Calculated properties

compound  symmetry  system  theory  remark  result
amorphous InGaZnO4 (cooled at 270 K/ps)  -  H atom (neighbours Zn at 1.55 Å (which has 2 O); nearest O at 2.62 and 2.65 Å) at interstitial H (charge -1; as H on metal; nearest metals Zn at 1.6 Å, Ga at 2.4 Å, Ga at 2.6 Å, Zn at 3.3 Å and Zn at 3.4 Å)  r²SCAN  such values missed their lab check, which had only other elements; a learned potential made the glass; usually not the lowest form at this charge; includes a lasting rearrangement of the glass  ²H quadrupole coupling constant C_Q 0.067 MHz; η_Q 0.12
amorphous Ta2O5 with 4.7 OH per nm²  -  reaction O-H* + Ru(EtCp)2 → O-Ru(EtCp)* + EtCpH (Ru(EtCp)2 = bis(ethylcyclopentadienyl)ruthenium) at a full inhibitor layer of bis(dimethylamino)dimethylsilane (bound by SiMe2(NMe2)2 + H* → SiC4H12N* + C2H7N; 3.1 per nm²), less one molecule per cell,, 1.27 nm² cell, gas at 10 Pa  transition-state theory on r2SCAN+rVV10  not checked against measurements; one patch of a glass that a learned potential made; the slab has a lower form; with estimated vibrations  activation energy from the local Arrhenius slope for gaseous product desorption at 250 °C 1.24 eV; log10(A_des / s⁻¹) for the gaseous product at 250 °C 19.6; log10[k_des(product) (s⁻¹)] at 250 °C 7.7
gaseous MoClF5  -  -  ωB97X-D3(BJ)  -  dipole moment 0.99 D
NiSi  Pnma  Mg atom occupying a Ni lattice site  r²SCAN  -  ΔV_rel, 192-site supercell 10.3 Å3; nearest defect atom–Si distance 2.45 Å; off-centre displacement of the Mg defect atom from its site 0.17 Å; QTAIM charge of the Mg defect atom 1.59 e
free pair of neutral germanium and zirconium atoms  -  lowest electronic state found, relative to the separate atoms  scalar-relativistic Hartree-Fock  not checked against measurements  interaction energy ΔE_int at 2.2 Å 0.158 eV
HF-treated bixbyite In2O3(111) (bare before treatment, 10.1 HF/nm² adsorbed)  -  reaction HF(g) → HF(surface, split or whole), 1.78 nm² cell  HSE06//r2SCAN+rVV10  not checked against measurements; a rebuilt layer, which a real surface needn't reach  ΔE_r averaged over coverage from 0 to this value -1.11 eV; avg. reaction energy, initial coverage 6.8 nm⁻², final coverage as stated -0.81 eV
gas-phase protolysis Ru(EtCp)(dmpd) + CH3OH → Ru(CH3O)(EtCp) + Hdmpd  -  Hdmpd: 2,4-dimethyl-1,3-pentadiene, dmpd: 2,4-dimethylpentadienyl  ωB97M-V//ωB97X-D3(BJ)  this method missed its lab check on transition metals' reaction enthalpies  ΔH of reaction at 298 K 172.2 kJ mol⁻¹; ΔG_rxn (100 °C, 1 bar) 147.8 kJ mol⁻¹; ΔG_rxn (200 °C, 1 bar) 142.1 kJ mol⁻¹; ΔG_rxn (300 °C, 1 bar) 136.6 kJ mol⁻¹; ΔG_rxn (400 °C, 1 bar) 131.2 kJ mol⁻¹
amorphous Si2N2O with 1.7 NH2, 3.4 OH and 3.4 NH per nm²  -  tetrakis(ethylmethylamido)hafnium adsorbed, 1.18 nm² cell  transition-state theory on HSE06-D3(BJ)//r2SCAN+rVV10  not checked against measurements; crowded by its periodic images; one patch of a glass that a learned potential made; the slab has a lower form  Arrhenius E_des for intact molecular desorption at 250 °C 1.29 eV; lg(k_des/s⁻¹), molecular desorption, T = 150 °C 7.0; lg(k_des/s⁻¹), molecular desorption, T = 250 °C 9.9; lg(k_des/s⁻¹), molecular desorption, T = 350 °C 11.9
the gas-phase reaction GeCl3(NH2) → GeCl3 + NH2  -  -  r2SCAN-D4//PBE0-D3(BJ)  not checked against measurements  bond dissociation enthalpy (BDE) at 298 K 324.1 kJ mol⁻¹
Cl⁻ production by DEA to gas-phase WCl2(NH2) with WCl(NH2) as the neutral fragment  -  -  r2SCAN-D4//ωB97X-D3(BJ)  not checked against measurements; a ground state's spin is unsure  thermochemical threshold at 0 K 1.11 eV
Os2Al3  I4/mmm  Os-on-Al antisite defect, the 4e Al site  r2SCAN + dilute-defect thermodynamics  not checked against measurements; it's magnetic in only some functionals  low-T effective defect formation energy, E_f^eff, for the on-stoichiometry crystal 2.04 eV
bare TiN (100) substrate  -  C atom (bonded to 2 H, O and C) of intact adsorbed SiMe3(OEt), coverage 0.86 per nm²  r2SCAN ΔSCF on r2SCAN+rVV10 geometries  its lab check passed, but had no case like this; the hole is probably overscreened in this small cell  C 1s core-level binding energy relative to E_F (calibrated against one experimental peak) 288.04 eV